First-principles data

formula & system & method & remark & result \\
\hline
aqueous hydrolysis of the silicon model compound Si(SiH$_3$)(OH)$_2$-SiH$_3$ at the Si-Si bond & direct mechanism in pure water, no adduct, 2 extra explicit H2O, alternative to the lowest-energy path found & r2SCAN-D4/SMD//B3LYP-D4 & this method missed its lab check & maximum Gibbs energy rise from the reactants or any minimum to a later transition state at 25 °C 90.2 kJ mol⁻¹ \\
the reaction Hf(N(CH3)2)3(Cp)* + H* → Hf(N(CH3)2)2(Cp)* + HN(CH3)2* on Si-terminated HfSi(210) (axes b < c < a) & - & RPBE//rev-vdW-DF2 & only an estimate, as no saddle converged & barrier height from the separately adsorbed reactants 1.77 eV \\